4H-SiC [P63mc], interstitial F, 4H polytype, charge +1, no free-carrier scattering, 1e20 defects/cm³, 300 K, relaxation-time approximation by r2SCAN + T-matrix and Boltzmann transport (remark: this method missed its lab check on dopants that give free carriers; the defect's scattering is probably a little low; rough, as an atom is too loosely held to be harmonic) -> phonon frequency at 50% thermal conductivity accumulation 3.9 THz, Λ<sub>ph</sub> at 50% cumulative κ<sub>ph</sub> 950 nm